When a C atom (in a molecule with no bond to the surface; bonded to N and 3 C; one of 2 alike) of intact adsorbed SiH2(NHtBu)2 on (101) surface of α-cristobalite SiO$_{2}$ with a single-silanol density of 4.9 nm⁻² (coverage 0.61 per nm²) is calculated with r2SCAN ΔSCF on r2SCAN+rVV10 geometries (remark: its lab check passed, but had no case like this), the C 1s BE (vs. E$_{vac}$ of the adsorbate-free surface, one-point calibration to experiment) is 291.78 eV.